Simulation summary

crystal & symmetry & case & functional & quadrupole coupling eQVzz/h of ²⁷Al [MHz] & field-gradient asymmetry η & net spin on the atom (in its Voronoi cell) [electrons] & net s spin on the atom (in its PAW sphere) [electrons] & net p spin on the atom (in its PAW sphere) [electrons] \\
\hline
wurtzite aluminium nitride & P6$_{3}$mc, #186 & Ru at the Al position (Ru$_{\mathrm{Al}}$), charge 0, spin 1/2, about C1 symmetry, nucleus: Al with 4 N at 1.88 to 1.90 Å, 3.13 Å from the atom with the most spin & HSE06 & -1.69 & 0.59 & 0.002 & 0.001 & 0.001 \\